With DFT-PBEsol, we obtain for TaW₂Mo (space group Immm) (at 16 GPa) (remark: without LO-TO splitting) a maximum zone-center phonon frequency (no LO-TO splitting) of 275 1/cm.
With MACE-MPA-0 (machine-learned potential), we obtain for Ag₅AuCu₂ (space group I4/mmm) an enthalpy of formation of 0.0 eV per atom.
Calculations on W₂CrSi₂C₅ (space group P3m1) with HSE12 yield a DOS near EF (about ±0.2 eV) of 0.166 states/eV per atom, an electron spin polarization in an energy window around EF of 23.46 % and a maximum spin magnetic moment on a single atom of 2.363 μ_B.
With DFT-r2SCAN, we obtain for AgZn₂GaO₄ (space group I4̄2m) a cell volume per atom of 13 Å³ per atom.